| formula | case | method | remark | result |
|---|---|---|---|---|
| splitting of SiH3SiH2* into co-products SiH3* and SiH2* on the (110) face of tungsten | - | harmonic transition-state theory on r2SCAN+rVV10//rev-vdW-DF2 | the same calculation in rev-vdW-DF2 missed its lab check on barriers; the path may rise further; the barrier may be far too high, as the path may not begin at the reactant's lowest pose; only an estimate, as no saddle converged; further bonds break past the saddle | log₁₀(k_−1/s⁻¹), reverse step, per site with θ = 1 for each reacting adsorbate, T = 300 °C -9.5 |
| *Al(C2H5)3I + *ScI2 → *Al(C2H5)2I + *Sc(C2H5)I2 on the mixed Al/Sc-terminated Al3Sc(111) surface | - | harmonic transition-state theory on optB88-vdW//rev-vdW-DF2 | the same calculation in rev-vdW-DF2 missed its lab check on barriers; an adsorbate has partly split; the saddle is only one stage's, and another may be higher; DFT didn't follow the whole path | log₁₀(k_−1/s⁻¹), reverse step, per site with θ = 1 for each reacting adsorbate, T = 300 °C 2.6 |
| the reaction SiN* → N* + Si* on Ni-terminated δ-Ni2Si(100) (axes b < a < c) | - | harmonic transition-state theory on rev-vdW-DF2 | this method missed its lab check on barriers; the surface itself rearranges | log₁₀(k_−1/s⁻¹), reverse step, per site with θ = 1 for each reacting adsorbate, T = 300 °C 7.9 |
| surface step NH3* + Cl* → NH2* + HCl* on an Mo(110) slab carrying 8.9 preadsorbed Cl atoms per nm² | slab area 1.12 × 10⁻¹⁴ cm² per cell | harmonic transition-state theory on rev-vdW-DF2 | this method missed its lab check on clean surfaces' barriers; the barrier may be too high, as the path starts above the reactants' lowest state; the layer rearranges into a higher form than its reference, and a lower one may exist | log₁₀(k_−1/s⁻¹), reverse step, per site with θ = 1 for each reacting adsorbate, T = 300 °C 8.2 |
| elementary step BBB* → B2* + B* on the Si-terminated (011) surface of PtSi (axes b < a < c) | - | harmonic transition-state theory on RPBE//rev-vdW-DF2 | the surface itself rearranges; a lower minimum than the products' lies just after the saddle | log₁₀(k_−1/s⁻¹), reverse step, per site with θ = 1 for each reacting adsorbate, T = 300 °C 11.8 |
| *NiCl2 + *SiCl3 → *NiCl + *SiCl4 on the mixed Ni/Si-terminated NiSi(111) surface | - | harmonic transition-state theory on RPBE//rev-vdW-DF2 | further bonds break past the saddle | log₁₀(k_−1/s⁻¹), reverse step, per site with θ = 1 for each reacting adsorbate, T = 300 °C 10.5 |
| the reaction Ti(CH3)Cl3* + Si* → Ti(CH3)Cl2* + SiCl* on Si-terminated C54-TiSi2(111) | - | harmonic transition-state theory on optB88-vdW//rev-vdW-DF2 | the same calculation in rev-vdW-DF2 missed its lab check on barriers; a pose that displaces a surface atom is lower; the barrier may be too low, as DFT didn't follow the whole path | log₁₀(k_−1/s⁻¹), reverse step, per site with θ = 1 for each reacting adsorbate, T = 300 °C 10.4 |
| SiH2(CH3)2(ads) → SiH(CH3)2(ads) + H(ads) on the Ru(0001) surface | - | harmonic transition-state theory on r2SCAN+rVV10//rev-vdW-DF2 | the same calculation in rev-vdW-DF2 missed its lab check on barriers; it probably has a faster way to split; no saddle was found on the path; a reactant or product has no intact minimum | log₁₀(k_−1/s⁻¹), reverse step, per site with θ = 1 for each reacting adsorbate, T = 300 °C 12.8 |
| reaction CH3C* → CH3* + C* on Si-terminated HfSi(210) (axes b < c < a) | - | harmonic transition-state theory on optB88-vdW//rev-vdW-DF2 | the same calculation in rev-vdW-DF2 missed its lab check on barriers; the surface itself rearranges | log₁₀(k_−1/s⁻¹), reverse step, per site with θ = 1 for each reacting adsorbate, T = 300 °C 6.6 |
| elementary step CNH* → CN* + H* on β-Mo2N(001) (Mo/N termination) | - | harmonic transition-state theory on rev-vdW-DF2 | this method missed its lab check on barriers | log₁₀(k_−1/s⁻¹), reverse step, per site with θ = 1 for each reacting adsorbate, T = 300 °C 3.1 |
| surface step Ti(C2H5)Br3* + H* ⟶ TiBr3* + C2H6* on Al3Ti(110) terminated by Al | - | harmonic transition-state theory on RPBE//rev-vdW-DF2 | the program warned about an electronic state | log₁₀(k_−1/s⁻¹), reverse step, per site with θ = 1 for each reacting adsorbate, T = 300 °C -1.4 |
| decomposition of CH2OH* to CH2* + OH* on the Si-terminated (10-11) facet of hexagonal-phase MoSi2 | - | harmonic transition-state theory on r2SCAN+rVV10//rev-vdW-DF2 | the same calculation in rev-vdW-DF2 missed its lab check on barriers | log₁₀(k_−1/s⁻¹), reverse step, per site with θ = 1 for each reacting adsorbate, T = 300 °C -8.9 |
| reaction Ti(cyclo[CCHCHCHCH])(CH3)2(Cp)* → Ti(CH3)2(Cp)* + cyclo[CCHCHCHCH]* on N/Ti-terminated TiN(100) | - | harmonic transition-state theory on optB88-vdW//rev-vdW-DF2 | the same calculation in rev-vdW-DF2 missed its lab check on barriers; a lower minimum than the products' lies just after the saddle; only an estimate, as no saddle converged | log₁₀(k_−1/s⁻¹), reverse step, per site with θ = 1 for each reacting adsorbate, T = 300 °C 8.1 |
| cyclo[CH2CH2CH2CH2CH2CH2CH2CH2]* → cyclo[CH2CH2CH2CH2CH2CH2CH2CH]* + H* on Cu(111) | - | harmonic transition-state theory on RPBE//rev-vdW-DF2 | - | log₁₀(k_−1/s⁻¹), reverse step, per site with θ = 1 for each reacting adsorbate, T = 300 °C 9.3; reactive sticking coefficient at 300 °C (log10) -22.0 |
| the reaction Co(CH3)Cl* → CoCl* + CH3* on Al/Co-terminated CoAl(110) | - | harmonic transition-state theory on optB88-vdW//rev-vdW-DF2 | the same calculation in rev-vdW-DF2 missed its lab check on barriers; the program warned about an electronic state | log₁₀(k_−1/s⁻¹), reverse step, per site with θ = 1 for each reacting adsorbate, T = 300 °C 7.7 |
| reaction CoCp(CO)2* → Co(cyclo[CCHCHCHCH])(CO)2* + H* on Si-terminated CoSi2(111) precovered with 1.3 Co(Cp) per nm² | slab area 1.49 × 10⁻¹⁴ cm² per cell | harmonic transition-state theory on RPBE//rev-vdW-DF2 | - | log₁₀(k_−1/s⁻¹), reverse step, per site with θ = 1 for each reacting adsorbate, T = 300 °C 5.8; log10 of the reactive sticking probability at 300 °C, assuming no blocking by the layer -17.7 |
| Ir(CH2CHCH2)2* → Ir(CH2CHCH2)(CH2CHCH)* + H* on Al/Ir-terminated IrAl(110) | - | harmonic transition-state theory on optB88-vdW//rev-vdW-DF2 | the same calculation in rev-vdW-DF2 missed its lab check on barriers | log₁₀(k_−1/s⁻¹), reverse step, per site with θ = 1 for each reacting adsorbate, T = 300 °C 2.8 |
| SiI2_ads → SiI_ads + I_ads on silicon-terminated TaSi2(10-12) | - | harmonic transition-state theory on rev-vdW-DF2 | this method missed its lab check on barriers; the surface itself rearranges | log₁₀(k_−1/s⁻¹), reverse step, per site with θ = 1 for each reacting adsorbate, T = 300 °C 4.5 |
| splitting of Co(CO)3(NO)* into co-products Co(CO)2(NO)* and CO* on the (0001) face of cobalt | - | harmonic transition-state theory on optB88-vdW//rev-vdW-DF2 | the same calculation in rev-vdW-DF2 missed its lab check on barriers; it probably has a faster way to split; no saddle, as the path falls straight to the products | log₁₀(k_−1/s⁻¹), reverse step, per site with θ = 1 for each reacting adsorbate, T = 300 °C 7.3; reactive sticking coefficient at 300 °C (log10) 0.0 |
| reaction HCl* + O* → OH* + Cl* on Sc/Si-terminated ScSi(010) (axes c < a < b) | - | harmonic transition-state theory on rev-vdW-DF2 | this method missed its lab check on barriers; the program warned about an electronic state; only an estimate, as no saddle converged; a reactant or product has no intact minimum | log₁₀(k_−1/s⁻¹), reverse step, per site with θ = 1 for each reacting adsorbate, T = 300 °C -7.7 |
| BHF2(ads) → BF2(ads) + H(ads) on the Ir(111) surface | - | harmonic transition-state theory on rev-vdW-DF2 | this method missed its lab check on barriers; no saddle was found on the path; a reactant or product has no intact minimum | log₁₀(k_−1/s⁻¹), reverse step, per site with θ = 1 for each reacting adsorbate, T = 300 °C 3.8 |
| reaction of Al(N(CH3)2)3* with Ta(CH3)3Cl2* to form Al(N(CH3)2)3Cl* and Ta(CH3)3Cl* on Al-terminated Al3Ta(110) | - | harmonic transition-state theory on r2SCAN+rVV10//rev-vdW-DF2 | the same calculation in rev-vdW-DF2 missed its lab check on barriers | log₁₀(k_−1/s⁻¹), reverse step, per site with θ = 1 for each reacting adsorbate, T = 300 °C -3.8 |
| dissociation of adsorbed WCl4 into WCl3* and Cl* on Si-terminated t-WSi2(112) (tetragonal) | - | harmonic transition-state theory on RPBE//rev-vdW-DF2 | no saddle, as the path falls straight to the products; a reactant or product has no intact minimum | log₁₀(k_−1/s⁻¹), reverse step, per site with θ = 1 for each reacting adsorbate, T = 300 °C -5.7 |
| the reaction RhCp(CO)2* → Rh(cyclo[CCHCHCHCH])(CO)2* + H* on Rh(211) | - | harmonic transition-state theory on rev-vdW-DF2 | this method missed its lab check on barriers; the barrier may be too low, as DFT didn't follow the whole path; it probably has a faster way to split | log₁₀(k_−1/s⁻¹), reverse step, per site with θ = 1 for each reacting adsorbate, T = 300 °C 8.9; reactive sticking coefficient at 300 °C (log10) 0.0 |
| Al(C2H5)(CH3)* → Al(CH3)* + C2H5* reaction on aluminum-terminated γ-TiAl(110) | - | harmonic transition-state theory on r2SCAN+rVV10//rev-vdW-DF2 | the same calculation in rev-vdW-DF2 missed its lab check on barriers; no saddle, as the path falls straight to the products; the slab's lower magnetic state isn't used; a reactant or product has no intact minimum | log₁₀(k_−1/s⁻¹), reverse step, per site with θ = 1 for each reacting adsorbate, T = 300 °C 11.2 |
| AlClI3(ads) → AlI3(ads) + Cl(ads) on Al-terminated θ-phase CuAl2(001) | - | harmonic transition-state theory on rev-vdW-DF2 | this method missed its lab check on barriers; no saddle was found on the path | log₁₀(k_−1/s⁻¹), reverse step, per site with θ = 1 for each reacting adsorbate, T = 300 °C 11.0 |
| reaction NbCp(CO)4* → Nb(CO)4* + (Cp)* on Si-terminated NbSi2(10-12) | - | harmonic transition-state theory on r2SCAN+rVV10//rev-vdW-DF2 | the same calculation in rev-vdW-DF2 missed its lab check on barriers; the surface itself rearranges; the barrier may be far too high, as the path may not begin at the reactant's lowest pose | log₁₀(k_−1/s⁻¹), reverse step, per site with θ = 1 for each reacting adsorbate, T = 300 °C -4.0 |
| TiF* → Ti* + F* on the Si,Ti-terminated (0001) face of Ti5Si3 | - | harmonic transition-state theory on optB88-vdW//rev-vdW-DF2 | the same calculation in rev-vdW-DF2 missed its lab check on barriers; the program warned about an electronic state | log₁₀(k_−1/s⁻¹), reverse step, per site with θ = 1 for each reacting adsorbate, T = 300 °C 4.2 |
| the reaction RhCl3* + Al* → RhCl2* + AlCl* on Al/Rh-terminated RhAl(110) | - | harmonic transition-state theory on optB88-vdW//rev-vdW-DF2 | the same calculation in rev-vdW-DF2 missed its lab check on barriers; no saddle was found on the path | log₁₀(k_−1/s⁻¹), reverse step, per site with θ = 1 for each reacting adsorbate, T = 300 °C -2.2 |